PET-OMat-S (machine-learned potential) gives Lu2NBi (P4/nmm) a volume of 22 Å³ per atom.
PBEsol predicts that MnWCaP2 (I-4m2, no. 119) (-2% [100] uniaxial strain) has a volume of 16 Å³ per atom.